Computed values

compound; space group; method; calculated minimum direct band gap [eV]
trigonal NpLiCsCl6; P-31c, No. 163; DFT-HSE06; 3.75